We ran PET-OMAD-S (machine-learned potential) on orthorhombic LaGaSe3 [Imma] (remark: without LO-TO splitting) and found that its highest zone-center phonon frequency is 213 cm-1.